Task: estimate the ωB97M-V/SMD//B3LYP-D4 with 12 explicit outer waters and a learned potential's vibrations result for the aqueous conversion of [Zn(C3H5O3)(H2O)5]⁺ (octahedral, singlet, ligand bound by 1 carboxyl O, protonated at alcohol O) to [Zn(C3H5O3)(H2O)4]⁺ (octahedral, singlet, ligand bound by 1 alcohol OH and 1 carboxyl O, protonated at coordinated alcohol O) (balanced by liquid water; ligand, in any protonation state: L-lactate) (remark: not checked against measurements; unsure by about 10 kJ/mol).
Answer: standard Gibbs free energy change at 25 °C 3.0 kJ mol⁻¹

Task: estimate the HSE06 at r2SCAN's lattice result for F on O's site next to N on O's site in HfZrO4 (space group Pc) (polar orthorhombic phase, Hf and Zr in alternate (001) planes, charge +2, at a 3-fold site of O, C1 symmetry, local vibrational mode: the only one) (remark: its lab check passed, but had no case like this; the structure may be metastable in r2SCAN; may lie within the host's longitudinal optical band).
Answer: harmonic vibrational frequency 853 1/cm